Within r²SCAN, K8(H6TeO6)(P8O24)·2H2O (P-1) is found to have a m$_e$* at 2° from a of 1.9 mₑ, a m$_e$* at 14° from the (010) plane normal of 4.0 mₑ and an effective mass of electrons at an angle of 8° to the normal of the ab plane of 5.8 mₑ.